Ta2Pt2Se5Te3 [P3m1], neutral Se-on-Te antisite (site 2 of 3), 36-atom cell, from the pure elements by SOGGA (remark: doubtful: it includes the strain energy of another functional's geometry) → E_form -0.51 eV
Ca9In4N [No. 2], point defect N(i)^×, 28-atom host supercell, chemical potentials taken from the elemental phases by PBEsol → E_form -1.72 eV
CdZn4Se2Te3 [Cm], neutral Se vacancy (next to 1 Cd and 3 Zn), 30-atom cell, from the pure elements by MACE-MPA-0 (machine-learned potential) → E_form 3.03 eV
NbW6Mo [No. 123], point defect V(W)^× (site 3 of 3), 32-atom host supercell, chemical potentials taken from the elemental phases by r2SCAN+SOC (remark: doubtful: it includes the strain energy of another functional's geometry) → E_form 3.81 eV
MgSc2Al9 [No. 123], point defect Mg(Sc)^×, 48-atom host supercell, chemical potentials taken from the elemental phases by vdW-DF-cx (remark: doubtful: it includes the strain energy of another functional's geometry) → E_form 2.00 eV
Si5C3 [No. 156], point defect C(Si)^× (site 5 of 5), 32-atom host supercell, Si-rich regime by r2SCAN (remark: doubtful) → E_form 3.76 eV
Ta4WTe10 [Cm], neutral Te vacancy (site 10 of 10), 45-atom cell, from the pure elements by HSE06 (remark: doubtful: it includes the strain energy of another functional's geometry) → E_form 2.51 eV
Mg4SnSiO8 [No. 156], point defect V(O)^× (site 4 of 4), 42-atom host supercell, chemical potentials taken from the elemental phases by LDA (remark: doubtful: it includes the strain energy of another functional's geometry) → E_form 3.64 eV
IrRh [No. 123], point defect V(Rh)^×, 32-atom host supercell, Ir-rich regime by PET-MAD-S 1.6 (machine-learned potential) → E_form 1.96 eV
Nb3AlC [No. 63], point defect V(Nb)^× (15-fold site), 30-atom host supercell, chemical potentials taken from the elemental phases by r2SCAN → E_form 3.92 eV
BaZrSiO5 [No. 15], point defect H(i)^×, 32-atom host supercell, chemical potentials taken from the elemental phases by TM (remark: doubtful: it includes the strain energy of another functional's geometry) → E_form 2.34 eV
Al2O3 [No. 6], point defect V(O)^× (site 3 of 9), 30-atom host supercell, Al-rich regime by PET-OMat-S (machine-learned potential) → E_form 1.49 eV
Ca2Pt7CuP3 [No. 119], point defect V(Pt)^× (site 3 of 4), 26-atom host supercell, chemical potentials taken from the elemental phases by PBEsol → E_form 1.47 eV
TiRh6Al5 [No. 65], point defect V(Al)^× (site 3 of 3), 36-atom host supercell, chemical potentials taken from the elemental phases by r2SCAN-L (remark: doubtful: it includes the strain energy of another functional's geometry) → E_form 1.69 eV
Mg2Cd3HgTe6 [No. 156], point defect V(Cd)^× (site 1 of 3), 36-atom host supercell, chemical potentials taken from the elemental phases by r2SCAN+D3(BJ)-ATM → E_form 2.90 eV
CoNi3Ge2Si2 [No. 38], point defect H(i)^×, 32-atom host supercell, chemical potentials taken from the elemental phases by LDA (remark: doubtful: it includes the strain energy of another functional's geometry) → E_form 0.17 eV
Fe7Ni [R-3m], neutral Ni vacancy, 32-atom cell, Fe-rich by PBEsol → E_form 2.33 eV
LaCoSb2 [No. 129], point defect V(Sb)^× (8-fold site), 32-atom host supercell, chemical potentials taken from the elemental phases by PBEsol → E_form 1.29 eV
La4SbP2Se [No. 10], point defect Se(P)^× (site 1 of 2), 32-atom host supercell, chemical potentials taken from the elemental phases by r2SCAN → E_form -0.97 eV
InGaAsSb [No. 8], point defect In(Ga)^× (site 1 of 3), 36-atom host supercell, chemical potentials taken from the elemental phases by MACE-MPA-0+D3(BJ) (machine-learned potential) → E_form 0.22 eV
LaCuGa [P31m], neutral Ga vacancy, 27-atom cell, from the pure elements by HSE06 (remark: doubtful: it includes the strain energy of another functional's geometry) → E_form 2.10 eV
Ti6ZnAs2 [No. 157], point defect Ti(Zn)^×, 54-atom host supercell, chemical potentials taken from the elemental phases by r2SCAN → E_form 1.22 eV
InGaAlP3 [No. 6], point defect In(P)^× (next to 1 Al, 1 Ga and 2 In), 24-atom host supercell, chemical potentials taken from the elemental phases by PET-OMAD-S (machine-learned potential) → E_form 2.92 eV
YRhGa [No. 62], point defect V(Ga)^×, 24-atom host supercell, chemical potentials taken from the elemental phases by SG4 (remark: doubtful: it includes the strain energy of another functional's geometry) → E_form 2.67 eV
CsTe4 [No. 14], point defect V(Te)^× (site 2 of 4), 40-atom host supercell, Cs-rich regime by PET-OMat-S (machine-learned potential) → E_form 0.04 eV
Ca3AuAl3Ge2 [No. 157], point defect V(Ca)^×, 27-atom host supercell, chemical potentials taken from the elemental phases by HSE06 (remark: doubtful: it includes the strain energy of another functional's geometry) → E_form 2.85 eV
Ta3Nb2C5 [Immm], neutral C vacancy (site 1 of 3), 50-atom cell, from the pure elements by r2SCAN → E_form 0.60 eV
Sr2CdAs2 [No. 36], point defect V(As)^× (8-fold site), 30-atom host supercell, chemical potentials taken from the elemental phases by r2SCAN → E_form 3.29 eV
ZrTiSe3Te [No. 6], point defect Te(Se)^× (site 4 of 6), 24-atom host supercell, chemical potentials taken from the elemental phases by PET-MAD-S 1.6 (machine-learned potential) (remark: doubtful: it includes the strain energy of another functional's geometry) → E_form 0.80 eV
In9Sn2Bi [No. 123], point defect Sn(In)^× (site 1 of 4), 24-atom host supercell, chemical potentials taken from the elemental phases by r2SCAN+SOC (remark: doubtful: it includes the strain energy of another functional's geometry) → E_form 0.26 eV
Au8Ag3In2 [Cmmm], neutral H interstitial, 26-atom cell, from the pure elements by r2SCAN+D4+SOC (remark: doubtful: it includes the strain energy of another functional's geometry) → E_form 0.53 eV
ordered Rb0.2Na0.8I [No. 12], point defect I(Na)^× (site 1 of 2), 30-atom host supercell, chemical potentials taken from the elemental phases by PBEsol → E_form 2.72 eV